Simulation summary

When one N atom replacing one O atom in a-InGaZnO4 (O site, d(Ga–O) = 1.84, 1.88 Å and d(Zn–O) = 2.03 Å in the defect-free cell) is calculated with DFT-HSE06 (remark: a learned potential made the glass; not checked against measurements, and a related check on crystals missed; a single hole may be bound too weakly; one site in one model), the (+/0) CTL below the CBM is 0.86 eV, the (0/−) CTL below the CBM is 0.93 eV, the (+/0) CTL above the VBM is 1.71 eV and the (0/−) CTL above the VBM is 1.63 eV.